Q: What does r2SCAN+SOC give for the (010) face of Y₆PtZn₅ (Cmmm) (7.4 Å slab)?
A: The D(E) averaged from about 0.2 eV below to about 0.2 eV above EF is 0.848 states/eV per atom.